CrB [Cmcm]
functional: r²SCAN+rVV10
DOS near EF (about ±0.2 eV): 0.608 states/eV per atom
Fermi velocity averaged over the Fermi surface: 3.579 10⁵ m/s

InAlAsSb [R3m, no. 160]
functional: PBE0
calculated energy gap: 1.3 eV

NaCrMn3O8 [P-1, no. 2]
functional: PET-OMat-S (machine-learned potential)
G_Hill: 27.76 GPa
Young's modulus E in the Hill approximation: 70.94 GPa
ν_VRH: 0.278
longitudinal wave velocity of the polycrystalline aggregate: 5.036 km s⁻¹
polycrystalline transverse sound velocity: 2.794 km s⁻¹
Debye temperature from elastic wave velocities: 391.9 K

cubic LaTiO3 [Pm-3m], -2.4% biaxial strain in the (001) plane
functional: r²SCAN+rVV10
DOS near EF (about ±0.2 eV): 0.378 states/eV per atom
mean in-plane normal stress in the tension-positive convention: -10.17 GPa

Ti3CoPd2Ge3 [Amm2, no. 38], +0.5% [100] uniaxial strain
functional: MACE-MPA-0 (machine-learned potential)
volume per atom: 15 Å³/atom

strontium aluminum tantalate [P4/mmm, no. 123], (001)-plane biaxial strain: +1%
functional: PBEsol
calculated energy gap: 1.0 eV

theta-Al2O3 [C2/m], +4.5% biaxial strain in the (001) plane
functional: PBE
remark: doubtful
mh* (harmonic average over directions): 1.354 mₑ
strain energy: 45.49 meV per atom

LaY2LuO6 [P3m1]
functional: HSE06@PBE
calculated energy gap: 5.9 eV

BaAlBO3F2 [P-62c, no. 190]
functional: WC
me*: 0.45 mₑ

Al4TeSe2S, sheet, +4% uniaxial strain in its plane, at right angles to a shortest lattice vector
functional: PBE0@PBE
remark: doubtful
valence band maximum below the vacuum level: 6.1 eV

MgCdS2 [R-3m], -2.4% uniaxial strain along [11-20]
functional: PBE
lowest q = 0 optical phonon frequency ν_opt (minus sign if imaginary): 104.8 cm^-1
relative permittivity εr (electronic contribution, averaged over directions): 6.878
n_avg (long-wavelength limit, mean over directions): 2.623

HgZnSeTe [R3m, no. 160]
functional: Stillinger-Weber (force field)
volume per atom: 28 Å³/atom

sodium antimonide [Pmm2, no. 25], external pressure of 1 GPa
functional: WC
remark: doubtful
DOS near EF (about ±0.2 eV): 0.217 states/eV per atom
Fermi velocity averaged over the Fermi surface: 6.865 10⁵ m/s

BaCaMoWO8 [I-4, no. 82]
functional: r2SCAN
calculated energy gap: 4.2 eV

ordered Hf0.5Zr0.5O2 [P-4m2, no. 115], +1.6% [001] uniaxial strain
functional: PBEsol
strain energy: 2.337 meV per atom
uniaxial stress (tension positive): 4.572 GPa

ordered Ta0.5Nb0.5C [P-6m2, no. 187], (0001) biaxial strain, ε∥ = +1.6%, ε⊥ = 0
functional: LDA
remark: without LO-TO splitting
highest phonon wavenumber at q = 0 (without LO–TO splitting): 699 cm^-1